Computed values

MgO (#225), interstitial Fe atom (Fe_i), charge state +3, 5 unpaired electrons by r²SCAN → on-site force constant of Fe (in any direction) 32.6 eV/Å²
c-BN, substitutional Fe impurity at the B site (Fe_B), charge state -1, 4 unpaired electrons by r²SCAN → on-site force constant of Fe (softest direction) 24.9 eV/Å², on-site force constant of Fe (intermediate direction) 24.9 eV/Å², on-site force constant of Fe (stiffest direction) 34.7 eV/Å²